The (11-20) surface of BaCuSb (space group P63/mmc) (4.5 Å film) was studied in N12-SX, where its calculated band-gap energy equals 1.51 eV.

Ge1 In4 S3(100) surface (space group Pmmn) (13.9 Å thick film) was studied in HSE06, where its calculated band-gap energy equals 0.00 eV.

The (10-10) surface of Co5Al (space group P-62m) (11.2 Å film) was studied in PBEsol, where its calculated band-gap energy equals 0.00 eV.

Within HSE06, TiSnPtS6 (space group Cm) is found to have a calculated band-gap energy of 1.73 eV.